Simulation summary

the transition state of the gas-phase protolysis SiBr2(OCH3)2 + CH3OH → SiBr(OCH3)3 + HBr, singlet path by ωB97X-D3(BJ) → incipient H–Br bond distance 1.99 Å, H–Br Mayer bond order (forming bond) 0.26